hydroxylated α-cristobalite SiO<sub>2</sub>(101) (single silanols, 4.9 OH/nm²), band of the antisymmetric Ga-C stretch of CH3 bonded to Ga (one mode per cell) at the reacting site after the step O-SiMe3* + GaMe3 → O-GaMe2* + SiMe4 (earlier: SiMe3(NMe2) binds at O-H and loses NMe2 as HNMe2), 1.6 nm² cell | rev-vdW-DF2 (remark: such values missed their lab check in r2SCAN+rVV10; the product may have lower forms) | harmonic wavenumber 599 cm-1